Calculations on Ru5Rh2 (C2/m) with PET-OMat-S (machine-learned potential) yield a V/N of 13.9 Å³/atom.
Calculations on a (010) slab of orthorhombic Al2AsGaP2 (Imm2) (17.6 Å film) with HSE06@PBE yield an ionization energy of 5.73 eV.
Calculations on a neutral Te vacancy defect (site 4 of 6) in triclinic Be2Cd3Te6Zn (P1) (36-atom cell, from the pure elements) with MACE-MPA-0 (machine-learned potential) yield a formation energy E_f of 2.58 eV.
With PBE+D3(BJ), we obtain for a 2D form of monoclinic BiCl4Li (C2/m) (1 layer) an average nearest-neighbor distance ⟨d_NN⟩ of 2.638 angstrom, a thickness between the outermost atoms of 3.130 angstrom, a lattice parameter a of 3.916 angstrom and a b of 6.637 angstrom.
Calculations on a (110) slab of tetragonal Al2CoRu (P4/mmm) (6.2 Å film) with PBE (remark: doubtful: it includes the strain energy of another functional's geometry) yield a surface energy per unit area of 2.19 J/m².
With PBEsol, we obtain for Bi incorporated on the Si sublattice (site 1 of 2) in α-N4Si3 (1 in 12) a net spin magnetization integrated over the cell of 0.999 μ_B and a maximum local spin moment of 0.229 μ_B.
With PBE, we obtain for a neutral native Ni interstitial in orthorhombic Ni3RuSi8 (Cmmm) (24-atom cell) a max. displacement of host atoms of 0.136 angstrom.
With PET-OMAD-S (machine-learned potential), we obtain for a (11-20) slab of trigonal Cd2HgS2Te (P3m1) (4.3 Å film) a surface energy per unit area of 0.22 J/m².
With MACE-MPA-0 (machine-learned potential), we obtain for Sc2AlGaO6 (R3) a V/N of 10.5 Å³/atom.
With rev-vdW-DF2, we obtain for a 2D form of orthorhombic PbSe (Cmcm) (4 layers) an ionization energy of 4.63 eV.
With WC, we obtain for a (010) slab of monoclinic CaSb2 (P21/m) (10.7 Å film) (remark: doubtful) a surface energy per unit area of 0.70 J/m².
Calculations on a (100) slab of monoclinic TiW2 (C2/m) (15.7 Å film) with r2SCAN yield a work function of 3.70 eV.
Calculations on monoclinic La4OS5 (Cm) with PBE yield a V/N of 25.8 Å³/atom.
Calculations on a (10-10) slab of trigonal CHfN2Ti2 (P-3m1) (5.4 Å film) with SevenNet-l3i5 (machine-learned potential) yield a surface energy per unit area of 2.59 J/m².
With SevenNet-0 (machine-learned potential), we obtain for a neutral Ge antisite on the Te site in a sheet of GaGeTe (24-atom cell, from the pure elements) a formation energy E_f of 1.49 eV.
With r2SCAN, we obtain for rhombohedral Al2Ga2LuO12Sc3 (R3) (remark: doubtful) an effective mass of electrons of 0.82 m_e.